Pb6Sn2Se6TeS (Imm2); r2SCAN; density: 7.446 g/cm³; mean distance to the nearest neighbour: 2.972 Å; lattice constant a: 8.720 Å; lattice constant b: 8.723 Å; lattice constant c: 12.40 Å; mean distance from the Pb site to its 6 nearest neighbours: 3.101 Å